Computed values

formula & case & method & remark & result \\
\hline
SiO2(101) surface (α-cristobalite) bearing 4.9 OH/nm² as single silanols & reaction O-GaMe2* + O3 → O-GaMe(CH2-OOOH)* (oxidant's insertion; following O-H* + GaMe3 → O-GaMe2* + CH4; the grafted Ga is bonded to one O and one OH of the surface), periodic surface cell, 1.63 nm² & r2SCAN+rVV10 & not checked against measurements; an electron probably moves on adsorption; one determinant describes ozone poorly; the surface has already gained unpaired spins & forward reaction barrier from the adsorbed state 0.85 eV \\
Si(100)-(2×1) passivated with one Br per dimer atom (two per dimer) & etch step Br2(g) → Br (near the surface, with no covalent bond to it) + Br (on its neighbour Si), with none of the surface's bonds parted, where Br isn't free, but shares its unpaired electron with Br, 2.9 Å away (the first reaction of Br2 near the Si-Si back bond of (*Si)2(*SiBr)SiBr), 1.18 nm^2 surface supercell & rev-vdW-DF2//r2SCAN+rVV10 & r2SCAN+rVV10 missed its lab check on barriers; a higher saddle may lie on the way; a lower path may exist; a spin crossing wasn't calculated; a structure isn't fully relaxed; another bond may react more easily; the saddle may be that of another motion & intrinsic barrier from the adsorbed state 1.45 eV; transition-state energy vs. reactants at infinite separation 1.22 eV; energy barrier for the back reaction 0.04 eV; largest cumulative energy rise between any state and a later one on the reaction pathway 1.45 eV \\
F/NH-terminated amorphous Si3N4 (4.3 F nm⁻², 4.3 NH nm⁻²) & reaction F* + Hf(NMe2)4 → NMe2* + HfF(NMe2)3 (Hf(NMe2)4 = tetrakis(dimethylamido)hafnium), simulation cell cross-section 1.16 nm² & optB88-vdW//r2SCAN+rVV10 & r2SCAN+rVV10 missed its lab check on barriers; its edge-sharing tetrahedra may be unusually reactive; one patch of a glass that a learned potential made; the slab has a lower form & transition-state energy relative to the adsorbed state 0.99 eV; E_TS − E(separated reactants) -0.50 eV \\
2×1-reconstructed Si(001), otherwise H-terminated & reaction SiCl4(g) → SiCl3* + Cl* (dissociative adsorption) at the two atoms of one dimer (bare Ge and bare Ge), periodic surface cell, 2.36 nm² & HSE06-D3(BJ)//r2SCAN+rVV10 & r2SCAN+rVV10 missed its lab check on barriers & forward reaction barrier from the adsorbed state 0.52 eV; saddle-point energy relative to the separated reactants -0.07 eV; activation energy for the back reaction 2.01 eV; max(E_j − E_i) over all states i and later states j of the reaction path 0.52 eV \\
(110) face of tungsten with 0.5 monolayer of atomic oxygen in a (2×1) superstructure on threefold-coordinated hollow sites & reaction SiMe3(NMe2) → SiMe3* + NMe2* (dissociative adsorption), periodic surface cell, 1.13 nm² & r2SCAN+rVV10 & this method missed its lab check on barriers & forward reaction barrier from the adsorbed state 0.67 eV; saddle-point energy relative to the separated reactants -0.19 eV; activation energy for the back reaction 1.32 eV; max(E_j − E_i) over all states i and later states j of the reaction path 0.67 eV \\
AlN(0001), with NH2 on three in four of the top Al atoms and NH3 on the rest & reaction Ru(acac)2(CO)2 → Ru(acac)2(CO)* + CO (Ru(acac)2(CO)2 = bis(acetylacetonato)dicarbonylruthenium), 1.00 nm² cell & optB88-vdW//r2SCAN+rVV10 & r2SCAN+rVV10 missed its lab check on barriers; crowded by its periodic images; the polar slab has an unscreened field & transition-state energy relative to the adsorbed state 1.98 eV \\
hydroxylated monoclinic ZrO2(001), with 7.5 bridging OH per nm² & etch step *Zr + *OH + HF(g) → *Zr-F + H2O(g) (HF turning OH into H2O), 1.07 nm^2 surface supercell & ωB97M-V//r2SCAN+rVV10 & not checked against measurements & intrinsic barrier from the adsorbed state 0.06 eV; transition-state energy vs. reactants at infinite separation -0.40 eV; reverse barrier from the adsorbed products 0.39 eV \\
a-HfO2 slab with 6.7 surface OH per nm² & reaction O-H* + HfCp2Me2 → O-Hf(C5H5)Me2* + CpH (HfCp2Me2 = bis(cyclopentadienyl)dimethylhafnium), simulation cell cross-section 1.19 nm² & r2SCAN+rVV10 & this method missed its lab check on barriers; one patch of a glass that a learned potential made & transition-state energy relative to the adsorbed state 1.19 eV; E_TS − E(separated reactants) -0.03 eV \\
otherwise Cl-covered Ge(001)-2×1 & reaction SiH4(g) → SiH3* + H* (dissociative adsorption) at the two atoms of one dimer (bare Ge and bare Ge), 2.56 nm² cell & r2SCAN+rVV10 & this method missed its lab check on barriers; the adsorbed state is at another site & forward reaction barrier from the adsorbed state 0.74 eV; max(E_j − E_i) over all states i and later states j of the reaction path 0.74 eV \\